First-principles data

barium zirconium lead oxide (Ba4ZrPb3O12) (Im-3m, cubic) / SevenNet-0 (machine-learned potential) / V/N: 16.2 Å³ per atom
strontium scandium silicide (SrScSi4) (I-4m2, tetragonal) / GGA-PBEsol / density of states within about 0.2 eV of the Fermi energy: 0.388 states/eV per atom
SbTaS2Se2 (P-6m2), I substituting for S, 25% I / GGA-PBE / density of states within about 0.4 eV of the Fermi energy: 0.557 states/eV per atom
BiLuSbSc (R3m, rhombohedral) / WC / formation energy: -0.88 eV atom⁻¹
ilmenite-type LiO3Ta (R-3, rhombohedral) / DFT-LDA (remark: doubtful: it includes the strain energy of another functional's geometry) / formation energy: -2.99 eV atom⁻¹; vs experiment: LiO3Ta (hexagonal, R3c): formation enthalpy = -1419.2 kJ/mol, or -2.9418 eV/atom (298 K)
GeO8Si2Sn (Immm, orthorhombic) / WC / directionally averaged hole effective mass (harmonic mean): 1.323 mₑ
silver bismuth barium nitride (AgBiBa6N2) (P-6m2, hexagonal) / r2SCAN+D3(BJ) / formation energy: -0.75 eV atom⁻¹
AsGa2In3P4 (R3m, rhombohedral) / PET-OMat-S (machine-learned potential) / elastic stiffness coefficient c44: 30.48 GPa / Poisson's ratio (Hill): 0.263 / empirically estimated Vickers hardness: 5.158 GPa
CuPt-ordered AlGaAs2 (R3m), (11-20) surface, 10.2 Å film / HSE06@PBE / calculated lowest direct bandgap: 1.661 eV
tetragonal HfO2 (100) surface, t_film = 5.3 Å / GGA-PBE (remark: doubtful: it includes the strain energy of another functional's geometry) / surface energy: 1.77 J/m^2
CsLiAu2S2 (C2/m) / PET-OMat-S (machine-learned potential) (remark: doubtful: the cell and its end members may not have kept one structure) / E_mix (ref. CsLi3S2 and CsAu3S2, both P-3m1): -82.09 meV per atom
Ru2CoSn intermetallic (Fm-3m, cubic), (110)-oriented surface, t_film = 4.3 Å / r²SCAN / density of states within about 0.2 eV of the Fermi energy: 0.915 states/eV per atom / spin polarization ratio near the Fermi energy: -28.99 % / maximum spin magnetic moment on a single atom: 2.223 Bohr magnetons
ordered InAs0.5Sb0.5 (P3m1, trigonal), neutral indium interstitial, 36-atom supercell, referenced to the pure elements / GGA-PBE / defect formation enthalpy ΔHf: 1.08 eV
ordered Hf0.5Ti0.5Si2 (010) surface (Amm2, orthorhombic), t_film = 7.2 Å / GGA-PBEsol / work function Φ: 4.57 eV
lead strontium niobium oxide (PbSrNb2O6) (I-42m, tetragonal) / GGA-PBE / length of lattice vector a: 5.743 Å / c: 8.169 Å / mass per unit volume: 7.109 g/cm3 / average nearest-neighbor distance: 2.180 Å / separation of the closest pair of atoms: 2.041 Å
Cs2SnBr3I3 (Fmm2), S substituting for I (site 2 of 2), 16.7% S / HSE / calculated largest spacing between adjacent energy levels near the Fermi level: 2.002 eV / calculated highest occupied to lowest unoccupied eigenvalue gap: 1.405 eV / total spin moment per cell: 1 Bohr magnetons / maximum spin magnetic moment on a single atom: 0.378 Bohr magnetons; vs experiment: undoped Cs2SnBr3I3 (cubic, Fm-3m): band gap = 1.43 eV
B19 IrW (001) surface, t_film = 19.4 Å / r²SCAN / density of states within about 0.2 eV of the Fermi energy: 0.741 states/eV per atom
BaSrHf2O6 (P4/mmm) / MACE-MPA-0+D3(BJ) (machine-learned potential) / V/N: 14.3 Å³ per atom
KAgSb2S4 (C2) / r²SCAN / length of lattice vector a: 8.283 Å / unit-cell edge length b: 9.339 Å / c: 6.820 Å / mass per unit volume: 3.906 g/cm3 / average nearest-neighbor distance: 2.538 Å / conventional unit-cell parameter β: 123.3 °
AlInPSb (R3m, rhombohedral), sulfur at the antimony position, sublattice concentration 1/7 / GGA-PBEsol / length of lattice vector a: 4.165 Å / c: 20.99 Å / avg. dopant–NN distance (4 neighbors): 2.545 Å / ΔV/V (per-atom volumes): -2.556 %
CuAu-ordered In0.5Ga0.5P, cadmium at the indium position, sublattice concentration 1/8 / GGA-PBE (remark: doubtful) / substitution energy: 0.90 eV
Ge3SSeTe (P3m1) / GGA-PBEsol / length of lattice vector a: 3.952 Å / c: 9.860 Å
B6BaLi2S12Sr (P1, triclinic) / r²SCAN (remark: doubtful: it includes the strain energy of another functional's geometry) / formation energy: -1.07 eV atom⁻¹
2H-CGe / GGA-PBE / length of lattice vector a: 3.248 Å / c: 5.345 Å / mass per unit volume: 5.755 g/cm3 / average nearest-neighbor distance: 1.991 Å / d_min (non-H atoms only): 1.991 Å